Measurements on In2O3 (cubic, Ia-3) find an electron mass of 0.3 m_e. At the BLYP+D3(BJ) level, In2O3 (indium oxide) [R-3, No. 148] shows an electron effective mass of 0.14 m_e. According to revPBE, AlHfCr2N4 [P2/m, No. 10] has a density of states within about 0.2 eV of the Fermi energy of 0.191 states/eV per atom, a spin polarization P close to the Fermi level of -49.33 % and a largest local spin magnetic moment μ_spin of 2.546 μB. According to GGA-PBE, TiRuS4 [Cmmm, No. 65] (2.5 GPa) has a density of states within about 0.2 eV of the Fermi energy of 0.615 states/eV per atom. At the GGA-PBE level, PdNaKH4 [I-4m2, No. 119] shows an electron effective mass of 0.63 m_e.